Crystal  Space group  Case  Functional  Remark  Result
La2RuZn3  R-3m, no. 166  neutral V_La center, supercell of 24 atoms  vdW-DF-cx  -  electronic density of states near the Fermi level (within about 0.4 eV) 0.650 states/eV per atom
Ga4AlAsSb4  Cm, no. 8  neutral Sb_Ga center (site 2 of 4), vs. pure elements, 30 atoms/cell  DFT (LDA)  doubtful: it includes the strain energy of another functional's geometry  defect formation energy 1.65 eV
HfZr2Ru3  P-3m1, no. 164  (10-10) facet, film thickness 7.9 Å  HISS  -  electron work function 3.40 eV
In8BiAs9  Cm, no. 8  middle dopant pair  r2SCAN+D3(BJ)  doubtful: it includes the strain energy of another functional's geometry  pair interaction energy E_int (negative values indicate attraction) -0.079 eV
La2AgAuSi2  C2/m, no. 12  -  DFT-r2SCAN  -  average distance from Au to its 3 nearest neighbors 2.541 Å; average distance from Ag to its 3 nearest neighbors 2.566 Å
BaPdIn  C2/m, no. 12  -  rev-vdW-DF2  -  electronic density of states near the Fermi level (within about 0.2 eV) 0.673 states/eV per atom
B2 MoW  -  -  WC  -  electronic density of states near the Fermi level (within about 0.4 eV) 0.553 states/eV per atom
Mg2NiGa3  -  film with its surfaces parallel to the (010) planes, ≈8-Å-thick layer with the outermost Mg substituted by Cd, indices in the ordered crystal's lattice basis  vdW-DF2  doubtful  electronic density of states near the Fermi level (within about 0.2 eV) 0.400 states/eV per atom